Computed values

Within r2SCAN, Fe<sub>3</sub>RhAs<sub>4</sub> (Pm) is found to have a mean Fe Bader volume of 10.8 Å3, a mean Rh Bader volume of 15.4 Å3 and a mean As Bader volume of 17.4 Å3. Mg<sub>2</sub>HfZr (P2<sub>1</sub>/m) was studied in r2SCAN, where its mean Mg Bader volume equals 17.6 Å3, its mean Hf Bader volume equals 32.6 Å3 and its mean Zr Bader volume equals 24.9 Å3. VPd<sub>9</sub>Al<sub>2</sub> (P4/mmm) was studied in r2SCAN, where its mean V Bader volume equals 9.9 Å3, its mean Pd Bader volume equals 16.5 Å3 and its mean Al Bader volume equals 7.5 Å3. Within r2SCAN, Sr<sub>3</sub>Ca<sub>4</sub>Sn<sub>3</sub>N<sub>2</sub> (Cmmm) is found to have a mean Sr Bader volume of 20.0 Å3, a mean Ca Bader volume of 15.6 Å3, a mean Sn Bader volume of 50.5 Å3 and a mean N Bader volume of 21.1 Å3.